Simulation summary

Q: What does r²SCAN+rVV10 give for Cl2 adsorbate on an unpassivated Si0.5Ge0.5(100) substrate, p(2×2) buckled-dimer reconstruction (coverage 0.82 per nm², reacted: split into 2 × Cl (on Si), 1 Cl-Cl bond opened) (remark: one random arrangement of the alloy)?
A: The nonlocal dispersion component of E_ads is -0.17 eV.